DFT results

[r²SCAN+U] Ca2Mn3O8(1 1 0) slab [C2/m], O termination above O and Ca: E_surf = 1.20 J m-2
[DFT (r2SCAN)] Li13Sn5 [P-3m1], (0001) surface, ending in half a plane of Li over Li and Sn: E_surf = 0.55 J m-2
[DFT (r2SCAN)] monoclinic BaO5Si2(1 0 -1) slab, O (out of SiO) termination above Ba, half a plane of O, Si (out of SiO) and O: E_surf = 1.25 J m-2
[DFT (r2SCAN)] Cu2O10P2U(2 0 -1) slab [C2/m], O termination above P, 2 O and O: E_surf = 0.81 J m-2
[r²SCAN+U] O3-CrNaO2(10-11) slab [R-3m], half a plane of Na termination above O: E_surf = 1.58 J m-2
[DFT (r2SCAN)] P4Ti7(1 0 0) slab [C2/m], Ti termination above Ti and TiP: E_surf = 2.14 J m-2
[DFT (r2SCAN)] FeS4V2(1 1 0) slab [C2/m], S termination above V: E_surf = 0.69 J m-2
[DFT (r2SCAN)] In2W3O12 [Pbcn], (100) surface, ending in O over O and WO: E_surf = 0.41 J m-2
[r²SCAN+rVV10] BeTe2Zn(1 0 2) slab [I-42d], Te termination above Zn2Be2Te2: E_surf = 0.51 J m-2
[DFT (r2SCAN)] B4La2Rh5(0 1 0) slab [Fmmm], half a plane of La2Rh termination above 2 B: E_surf = 1.59 J m-2
[DFT (r2SCAN)] Ir3B2 [Imma], (001) surface, ending in 2 Ir over B: E_surf = 2.12 J m-2
[DFT (r2SCAN)] B2H2In2K2O18P4(0 1 1) slab [P-1], O termination above K: E_surf = 0.61 J m-2
[r²SCAN+rVV10] Se3Tl2(0 0 1) slab [C2/c], half a plane of Se termination above Se and Tl: E_surf = 0.31 J m-2
[DFT (r2SCAN)] MgBeSe2 [I-42d], (101) surface, ending in half a plane of Se over Mg: E_surf = 0.65 J m-2
[r²SCAN+rVV10] simple cubic Sb(1 1 0) slab, Sb termination above Sb: E_surf = 0.47 J m-2
[DFT (r2SCAN)] As2Fe2Sr(1 0 1) slab [I4/mmm], As termination above Fe: E_surf = 0.96 J m-2
[r²SCAN+rVV10] HfS2(0001) slab [R-3m], S termination above Hf, S and S: E_surf = 0.14 J m-2
[DFT (r2SCAN)] AgIr4Sc5(1 0 1) slab [P4/mmm], ScIr termination above ScIr and ScAg: E_surf = 2.22 J m-2
[DFT (r2SCAN)] AsGa4P3(1 0 0) slab [P-43m], half a plane of AsP termination above 2 Ga: E_surf = 1.16 J m-2
[DFT (r2SCAN)] Ba6Bi2O18Te3(0 1 1) slab [Immm], Ba termination above O and 2 O: E_surf = 0.81 J m-2
[DFT (r2SCAN)] IrNb(0 0 1) slab [Pmma], Ir termination above 2 Nb: E_surf = 2.54 J m-2
[DFT (r2SCAN)] Gd2O7Ti2(1 1 1) slab [C2/m], O termination above GdO: E_surf = 1.00 J m-2
[r²SCAN+U] Y2VO5 [C2/c], (110) surface, ending in O over VO: E_surf = 0.87 J m-2
[r²SCAN+rVV10] Al(OH)2Br·2H2O(1 1 0) slab [C2/c], H termination above Br: E_surf = 0.22 J m-2
[DFT (r2SCAN)] Mo6S8Sb(11-20) slab [R-3], half a plane of S termination above half a plane of S and Mo: E_surf = 0.52 J m-2
[DFT (r2SCAN)] Co2La3Zn2(0 0 1) slab [C2/m], La termination above Zn: E_surf = 0.73 J m-2
[DFT (r2SCAN)] NdAgPb [P63mc], (10-10) surface, ending in half a plane of Nd over AgPb: E_surf = 1.20 J m-2
[DFT (r2SCAN)] AsS5Sc7(1 3 0) slab [Cmcm], ScAs (out of Sc3As) termination above 2 Sc (out of Sc3As) and 2 S: E_surf = 0.76 J m-2
[DFT (r2SCAN)] hexagonal O2SY2(10-10) slab, half a plane of S termination above YO: E_surf = 1.30 J m-2
[DFT (r2SCAN)] YPtAs [P63/mmc], (0001) surface, ending in half a plane of Y over Pt: E_surf = 1.47 J m-2
[r²SCAN+rVV10] Ba2GeSe4 [P21/m], (010) surface, ending in Se over Ba2GeSe2: E_surf = 0.44 J m-2
[DFT (r2SCAN)] Ba4SrF10 [I4/m], (121) surface, ending in F over 4 F: E_surf = 0.35 J m-2